| formula | symmetry | system | functional | remark | result |
|---|---|---|---|---|---|
| Ca3Fe2O5Cl2 | No. 139 | - | a test of r2SCAN+U+rVV10's magnetic order (no splitting calculated) | - | mean altermagnetic spin-splitting energy calculated with the HSE06 hybrid functional 0.000 eV |
| Zr6RuSb2 | No. 189 | - | DFT (r2SCAN) | - | density ρ 7.56 g/cm3; ΔE vs. competing phases 7 meV atom⁻¹; E_coh per atom 5.72 eV per atom; DOS at the Fermi level 0.96 per eV per atom |
| NiPdZn2 | No. 225 | - | DFT (r2SCAN) | - | ΔH_f -0.37 eV per atom |
| PdTcCl6 | P-1 | - | r2SCAN+rVV10 | - | calculated lowest direct bandgap 0.75 eV |
| PrLuO3 | No. 63 | gap: HSE06, wavelength: 589, thickness: 500 | PBE with independent particles and HSE06's gap, at long wavelengths | - | n(0) (IPA) 2.11; IPA birefringence Δn(0) in the static limit 0.092 |
| K2MnVO4 | No. 82 | - | DFT (r2SCAN) | the magnetic order is undecided | highest magnetic moment on any atom 3.84 Bohr magnetons; magnetization 0.00 T; magnetic energy difference ΔE = E_other − E_FM (lowest-energy other order) -18.2 meV per magnetic atom |
| CuMnF6 | No. 2 | - | r2SCAN+U | - | density ρ 4.21 g/cm3; ΔE vs. competing phases -58 meV atom⁻¹ |
| NaSrBi | No. 62 | - | r2SCAN+rVV10 | - | ΔH_f -0.91 eV per atom |